Calculated properties

Formula, Space group, Case, Method, Electronic density of states near the Fermi level (within about 0.2 eV) [states/eV per atom], Average Fermi velocity [10⁵ m/s], Strain energy [meV atom⁻¹], Average in-plane stress (tensile positive) [GPa]
NbFe2In, Fm-3m, "under biaxial strain of +2% in the (110) plane, other dimensions fixed", OFR2, 0.272, 1.340, 15.49, 8.865